Calculated properties

The removal of one surface atom as H2O(g) on hexagonal La<sub>2</sub>O<sub>3</sub>(0001) dosed from the pristine state to 5.8 adsorbed HBr per nm² (periodic surface cell, 1.20 nm² in area) was studied in RPBE//r²SCAN+rVV10 (remark: not checked against measurements; a rebuilt layer, which a real surface needn't reach; an upper bound), where its energy of removal at the most favourable site found, using surface ligands where any are needed equals 0.12 eV.

Within RPBE//r²SCAN+rVV10, the removal of one surface atom as GaCl3(g) on GaN (10-10) surface, bare before adsorption, with 6.1 × 10¹⁴ Cl atoms/cm² adsorbed (periodic surface cell, 0.99 nm² in area) (remark: not checked against measurements; a rebuilt layer, which a real surface needn't reach; an upper bound) is found to have an energy of removal at the most favourable site found, using surface ligands where any are needed of 1.66 eV.

The removal of one surface atom as Ir(g) on initially clean Ir(111) after adsorption of 23.6 O atoms per nm² (periodic surface cell, 0.76 nm² in area) was studied in RPBE//r²SCAN+rVV10 (remark: not checked against measurements; a rebuilt layer, which a real surface needn't reach; an upper bound; r2SCAN+rVV10's magnetism here may be an artefact), where its energy of removal at the most favourable site found, using surface ligands where any are needed equals 6.34 eV.

The removal of one surface atom as SiI(g) on originally adsorbate-free Si(111) in the (2×2) adatom/rest-atom reconstruction, with 2.6 I nm⁻² added by adsorption (periodic surface cell, 1.53 nm² in area) was studied in r²SCAN+rVV10 (remark: not checked against measurements; a rebuilt layer, which a real surface needn't reach; an upper bound), where its energy of removal at the most favourable site found, using surface ligands where any are needed equals 4.68 eV.

Within r²SCAN+rVV10, the removal of one surface atom as Rh(g) on initially bare Rh(100), after adsorbing 10.5 S per nm² (1.15 nm² cell) (remark: not checked against measurements; a rebuilt layer, which a real surface needn't reach; an upper bound; r2SCAN+rVV10's magnetism here may be an artefact) is found to have an energy of removal at the most favourable site found, using surface ligands where any are needed of 6.47 eV.

Within RPBE//r²SCAN+rVV10, the removal of one surface atom as H2O(g) on initially clean monoclinic HfO<sub>2</sub>(-111) with 3.1 HCl per nm² adsorbed (periodic surface cell, 1.31 nm² in area) (remark: not checked against measurements; a rebuilt layer, which a real surface needn't reach; an upper bound) is found to have an energy of removal at the most favourable site found, using surface ligands where any are needed of 0.78 eV.

Within rev-vdW-DF2//r²SCAN+rVV10, the removal of one surface atom as PdCl2(g) on initially clean Pd(111) after adsorption of 3.8 Cl atoms per nm² (periodic surface cell, 0.79 nm² in area) (remark: not checked against measurements; an upper bound; its electronic state is in doubt; r2SCAN+rVV10's magnetism here may be an artefact) is found to have an energy of removal at the most favourable site found, using surface ligands where any are needed of 5.35 eV.

Within RPBE//r²SCAN+rVV10, the removal of one surface atom as SiCl4(g) on α-SiO<sub>2</sub>(0001) (quartz, bare siloxane termination + 7.0 adsorbed HCl per nm²) (periodic surface cell, 1.44 nm² in area) (remark: not checked against measurements; a rebuilt layer, which a real surface needn't reach; an upper bound) is found to have an energy of removal at the most favourable site found, using surface ligands where any are needed of 1.25 eV.